{"compound": "Al₃Nb", "space_group": "I4/mmm", "system": "antisite mixing between the sublattices, D022 structure, long-range order parameter 0.75, where 1 is ordered and 0 random, atoms at rest, averaged over directions", "method": "r²SCAN + Kubo-Greenwood on PBEsol geometries", "remark": "not checked against measurements; may be somewhat high, as the method gives the perfect crystal a resistivity too; the host has few or slow carriers, so it may be off severalfold", "residual resistivity ρ_0 [μΩ·cm]": 240}
{"compound": "reaction AlCl(NCO)(g) + e⁻ → Al(NCO)⁺(g) + Cl⁻(g) + e⁻", "method": "PBE0-D3(BJ)//ωB97X-D3(BJ)", "remark": "not checked against measurements", "0 K thermochemical threshold energy [eV]": 8.67}
{"compound": "the aqueous cleavage of the Si-N bond of Si(NH2)3-NHSiH3 (a cluster model of silicon nitride) by H2SO4", "system": "3 further explicit waters, etchant at 1 mol/L, its parts already together, associative path", "method": "PBE0-D3(BJ)/SMD//B3LYP-D4", "remark": "this method missed its lab check", "ΔG_RC relative to isolated reactants (T = 25 °C) [kJ mol⁻¹]": -49.0, "free energy of the Si–O bond-forming transition state TS1 relative to the isolated reactants at 25 °C [kJ mol⁻¹]": -38.0, "ΔG(INT1, adduct) at 25 °C relative to separated reactants [kJ mol⁻¹]": -54.7, "G_rel of intermediate 2 (adduct, 25 °C, reference: reactants at infinite separation) [kJ mol⁻¹]": -100.6, "Gibbs energy ΔG of transition state 3 (hydrogen transfer step) with respect to infinitely separated reactants at 25 °C [kJ mol⁻¹]": -101.6, "Gibbs energy ΔG at 25 °C of the third intermediate (an adduct) referenced to infinitely separated reactants [kJ mol⁻¹]": -106.0}
{"compound": "amorphous In-Ga-Zn-O (In:Ga:Zn = 10:1:1)", "system": "In atom (bonded to 6 O; 3.92 Å from the defect) at interstitial H (charge -1; as H on metal; nearest metals In at 1.8 Å, In at 2.7 Å, In at 2.7 Å, In at 3.1 Å and In at 3.1 Å)", "method": "LAK on r²SCAN geometries", "remark": "such values missed their lab check, which had only other elements; a learned potential made the glass; usually not the lowest form at this charge", "nuclear quadrupole interaction constant C_Q(¹¹⁵In) [MHz]": -223}
{"compound": "interstitial O in amorphous InGaZnO4", "system": "at a site where it rests at charge 0 as a peroxide ion, with O bonded to Ga at 2.05 Å, and O bonded to In at 2.15 Å, In at 2.21 Å, In at 2.65 Å, Fermi level at the conduction band minimum, against ½O2", "method": "DFT (r2SCAN)", "remark": "a learned potential made the glass; not checked against measurements, and a related check on crystals missed; a single hole may be bound too weakly; one site in one model", "E^f (q = -1) [eV]": 0.31}
{"compound": "single Mo adatom on the Mo(110) surface", "system": "unreacted with the surface", "method": "RPBE", "remark": "the same calculation in r2SCAN+rVV10 missed its lab check", "E_bind vs. free atom (> 0 if bound) [eV]": 4.71}
{"compound": "LuPdAl", "space_group": "P-62m", "method": "hybrid DFT (HSE06)", "remark": "not checked against measurements; the lattice has imaginary phonons at 295 K in one or more functionals", "areal ballistic conductance for transport normal to the (0001) plane [×10¹⁵ S/m²]": 0.737, "areal ballistic conductance for transport normal to the (101̄0) plane [×10¹⁵ S/m²]": 0.439, "areal ballistic conductance for transport normal to the (112̄0) plane [×10¹⁵ S/m²]": 0.446, "areal ballistic conductance for transport normal to the (101̄1) plane [×10¹⁵ S/m²]": 0.737, "orientation-averaged ballistic conductance per unit area [×10¹⁵ S/m²]": 0.608}
{"compound": "amorphous indium-gallium oxide (1:2 In:Ga)", "system": "O atom (bonded to 2 In and 2 Ga at 1.98 to 2.22 Å), defect-free, quenched sample 2", "method": "DFT (r2SCAN)", "remark": "such values missed their lab check; a learned potential made the glass", "¹⁷O C_Q [MHz]": -1.92, "asymmetry η_Q of the quadrupole coupling tensor": 0.49}
{"compound": "interstitial C at the coincidence interface of IrAl(110) with Ta-terminated WC-type TaN(0001)", "system": "one solute atom per 1.14 nm², matched at 9:16 surface cells, rotated by 5.9°, TaN strained by -0.4% and -4.2%", "method": "RPBE", "remark": "not checked against measurements; an idealized interface, with no sites tried inside the TaN", "ground-state-site segregation energy from an interstitial site in bulk IrAl (negative if energetically favourable) [eV]": -3.96}
{"compound": "aqueous conversion of [Co(C2H4NO2)(H2O)4]⁺ (octahedral, quartet, ligand bound by 1 O on N and 1 carbonyl O, protonated at amide N) to [Co(C2H4NO2)(H2O)3]⁺ (trigonal bipyramidal, quartet, ligand bound by 1 O on N and 1 carbonyl O, protonated at amide N)", "system": "balanced by liquid water; ligand, in any protonation state: acetohydroxamate", "method": "r²SCAN-D4/SMD//B3LYP-D4 with no outer waters", "remark": "not checked against measurements", "change in standard Gibbs free energy at 25 °C [kJ mol⁻¹]": 12.1}
{"compound": "freestanding Hf₀.₅Zr₀.₅O₂ membrane with (111) faces and 5 cation layers, derived from the monoclinic P21/c polymorph", "system": "Hf and Zr in alternate planes, with 2 H2O taken up on each face per 49 Å² cell", "method": "r²SCAN+rVV10", "remark": "the same calculation in HSE06 missed its lab check; sensitive to the arrangement of H; the k-mesh can miss a band edge", "ionisation energy from the bulk band edge (face with the higher vacuum level) [eV]": 6.87, "ionization energy (IE) from the bulk VBM to the lower of the two faces' vacuum levels [eV]": 6.84}
{"compound": "near-interfacial V_Si center in a Si₄O₅N₂-on-Si(001) stack", "system": "1.8 Å into the Si from interface 2, at a site bonded to 4 Si", "method": "hybrid DFT (HSE06)", "remark": "one site in one model", "net spin moment, q = +1 [μ_B]": 1, "d_min(Si–Si) across the vacancy, q = +1 [angstrom]": 3.31, "Hirshfeld spin on the main spin-bearing atom, Si, q = +1 [μ_B]": 0.46}
{"compound": "gas-phase reaction Sr(C5Me5)2 + HF → Sr(C5Me5)F + C5Me5H", "method": "ωB97M-V//PBE0-D3(BJ)", "remark": "not checked against measurements", "molar enthalpy of reaction, Δ_rH_m, at 298 K [kJ mol⁻¹]": -25.4, "reaction Gibbs energy, Δ_rG, at T = 298 K and p = 1 bar [kJ mol⁻¹]": -35, "reaction Gibbs energy, Δ_rG, at T = 500 K and p = 1 bar [kJ mol⁻¹]": -44, "reaction Gibbs energy, Δ_rG, at T = 700 K and p = 1 bar [kJ mol⁻¹]": -53}
{"compound": "amorphous gallium-zinc oxide (5:1 Ga:Zn)", "system": "60 Ga atoms, defect-free, quenched sample 1", "method": "HSE06 on r²SCAN geometries", "remark": "such values missed their lab check; a learned potential made the glass", "mean absolute ⁷¹Ga NQCC (C_Q) over all Ga nuclei [MHz]": 16.4, "magnitude of the ⁷¹Ga quadrupole coupling constant C_Q averaged over the 29 atoms with 4 O nearest neighbors [MHz]": 16.3, "magnitude of the ⁷¹Ga quadrupole coupling constant C_Q averaged over the 31 atoms with 5 O nearest neighbors [MHz]": 16.6}
{"compound": "single Ru adatom on the Ta(110) surface alloy with 25 at.% Mo in the outermost layer", "method": "RPBE", "remark": "not checked against measurements; the added element's arrangement is assumed", "ΔE_hop, easy direction [eV]": 0.777}
{"compound": "near-interface trivalent silicon (two Si back bonds, one O back bond), SiO₂ on Si(001)", "system": "1.2 Å into the Si from interface 1, total charge 0, reaction: Si• + H2O → Si-OH + H", "method": "HISS", "remark": "one path at one site in one model; the released atom ends up bonded, not free; an end point may not be fully relaxed; not checked against measurements", "energy change from the isolated neutral dangling bond and gaseous H₂O to the final state [eV]": -0.86}
{"compound": "diamond cubic Si", "space_group": "Fd-3m", "system": "Ag on Si's site next to interstitial H, charge -1, spin 1/2, about Cs symmetry, nucleus: Si with 4 Si at 2.35 to 2.36 Å, 3.8 Å from the atom with the most spin, mean of 2 alike, the higher in axial coupling's size of 2 such", "method": "hybrid DFT (HSE06)", "remark": "not fully relaxed", "site spin magnetisation (Voronoi-cell integration) [electrons]": 0.015, "atomic s spin population ρ_s (PAW sphere) [electrons]": 0.001, "spin-up minus spin-down p occupation in the atom's PAW sphere [electrons]": 0.006}
{"compound": "Σ3 (112)[1-10] symmetric tilt grain boundary (coherent twin) in bcc V", "method": "PBEsol + Landauer transport", "remark": "the same calculation in r2SCAN missed its lab check; its magnetic state is unsure", "specific resistance (resistance × area) [fΩ m²]": 0.284, "average reflection probability R [%]": 38.1, "Landauer conductance per unit area [×10¹⁵ S/m²]": 1.342}
{"compound": "m-ZrO₂", "system": "C-vacancy pair (C_O–V_O), charge +1, spin 1/2, on the O site with 4 Zr at a mean 2.21 Å and the O site with 3 Zr at a mean 2.09 Å, about C1 symmetry, nucleus: O with 3 Zr at 2.03 to 2.19 Å, 3.05 Å from the atom with the most spin", "method": "r²SCAN on HSE06 geometries", "remark": "this charge is never the stable one; in a test radical the isotropic part was over 25% off the all-electron value", "a_iso(¹⁷O) [MHz]": -5.92, "¹⁷O anisotropic HFCC A_aniso (A∥ = A_iso + 2A_aniso) [MHz]": -4.24}
{"compound": "gas-phase DEA pathway of ZrO(OH)₂ with ZrO(OH)⁻ as the ionic fragment and OH as the neutral fragment", "method": "ωB97M-V//ωB97X-D3(BJ)", "remark": "not checked against measurements", "0 K thermochemical threshold energy [eV]": 4.09}
{"compound": "alpha-Al₂O₃", "method": "DFT (r2SCAN)", "smallest eigenvalue of the on-site force-constant matrix of Al [eV/Å²]": 20.3, "intermediate principal value of the onsite force-constant tensor Φ_ii of the aluminum atom [eV/Å²]": 23.0, "on-site force constant of Al along the stiffest direction [eV/Å²]": 23.0}
{"compound": "zircon-type HfSiO₄", "system": "Sb replacing Hf, in its lowest form at each charge", "method": "DD-r²SCAN", "remark": "not checked against measurements", "minimum principal component of the elastic dipole tensor, charge state -1, Fermi level at the valence band maximum (positive for expansion) [eV]": 16.8, "median eigenvalue of P_ij for q = -1 and E_F = E_v (positive = lattice expansion) [eV]": 16.8, "P_1 in the -1 charge state for E_F = E_v (elastic dipole principal values ordered P_1 ≥ P_2 ≥ P_3, positive for dilatation of the crystal) [eV]": 18.2}
{"compound": "gas-phase dissociation Ni(MeCp)(allyl)⁺ (rearranged) → Ni(MeCp)⁺ + allyl", "method": "ωB97M-V//ωB97X-D3(BJ)", "remark": "not checked against measurements; the double hybrid and the other functionals disagree; a ground state's spin is unsure", "ΔE of dissociation at 0 K [eV]": 3.02}
{"compound": "TiO₂ (amorphous)", "system": "reaction Ti-O + H2O → Ti-OH + H-O of one molecule with one Ti-O bond, at one 1.77 Å bond picked as typical, with the attacked Ti bonded to 6 O, and the leaving O to 2 Ti at an angle of 155° to the bond", "method": "transition-state theory on r²SCAN+rVV10", "remark": "not checked against measurements; a learned potential made the glass; other bonds change too; the search is unsure in glasses with a metal; includes the molecule's move from another atom, where it may react more easily; rough, as the saddle's unstable mode wasn't resolved; the attacked bond doesn't fully break; no tunnelling or back reaction", "log10 of the rate constant in s⁻¹ from the pre-reaction complex at 400 °C": 7.2, "log10 of the rate constant in s⁻¹ from the pre-reaction complex at 900 °C": 9.8}
{"compound": "β-MoSi₂", "system": "Mg interstitial", "method": "DFT (r2SCAN)", "remark": "a lower state may be missing", "number of unpaired electrons in the +2 charge state": 0.0, "number of unpaired electrons in the +1 charge state": 1}
{"compound": "gas-phase reaction SiMe3(OEt) → SiHMe3 + MeCHO", "method": "ωB97M(2)//PBE0-D3(BJ)", "remark": "not checked against measurements", "one-step activation enthalpy at 298 K [kJ mol⁻¹]": 301.4}
{"compound": "N-doped Σ3 (111)[11̄0] coherent twin grain boundary of fcc Cu", "system": "1.51 solute atoms per nm²", "method": "RPBE", "remark": "the same calculation in r2SCAN missed its lab check", "E_seg at the most stable site (reference: most stable site in bulk Cu, negative = bound) [eV]": -0.08}
{"compound": "the gas-phase dissociative ionization e⁻ + SiH2(NEt2)2 → SiH(NEt2)2 + H⁺ + 2 e⁻", "method": "PBE0-D3(BJ)//ωB97X-D3(BJ)", "remark": "not checked against measurements", "0 K thermochemical threshold energy [eV]": 17.36}
{"compound": "methylated amorphous SiO2 (a model of SiOCH), with 2.8 Si-CH3 and 1.4 OH per nm²", "system": "isopropanol adsorbed, 1.45 nm² cell", "method": "r²SCAN+rVV10", "remark": "one patch of a glass that a learned potential made; the slab may have a lower form", "shortest distance from the molecule's O to the surface's H [angstrom]": 1.70, "shortest distance from the molecule's H to the surface's O [angstrom]": 2.22, "net Bader charge of the adsorbed molecule [e]": 0.03}
{"compound": "aqueous conversion of [Fe(C4H3O6)(H2O)3] (octahedral, sextet, ligand bound by 1 alcohol O and 2 carboxyl O, protonated at alcohol O) to [Fe(C4H3O6)(H2O)4] (octahedral, sextet, ligand bound by 1 alcohol O and 1 carboxyl O, protonated at alcohol O)", "system": "balanced by liquid water; ligand, in any protonation state: L-tartrate", "method": "LC-ωPBE-D3(BJ)/SMD//B3LYP-D4 with no outer waters", "remark": "not checked against measurements", "change in standard Gibbs free energy at 25 °C [kJ mol⁻¹]": 20.3}
{"compound": "clean monoclinic HfO₂(001) surface", "system": "etch step *HfCl + HCl(g) → *HfCl-Cl + H (on 1 O) (HCl splitting its H-Cl bond; once the site has reacted with 1 HCl), 1.06 nm² cell", "method": "transition-state theory on r²SCAN+rVV10", "remark": "not checked against measurements; the surface is metastable, as it has a lower form", "log10 of the reaction rate per free site (s⁻¹) from the gas at 1 Torr and 250 °C": 4.8, "log10 of the reaction rate per free site (s⁻¹) from the gas at 1 Torr and 600 °C": 3.9}
{"compound": "β-ZrF4(-111)", "system": "reaction Zr(py)* + pyridine(g) → Zr(py)2* (py = pyridine) at a top Zr atom (originally bonded to 6 F), 1.80 nm² cell", "method": "HSE06-D3(BJ)//r²SCAN+rVV10", "remark": "not checked against measurements; a state may be metastable", "reaction energy of the ligand's uptake [eV]": -1.03}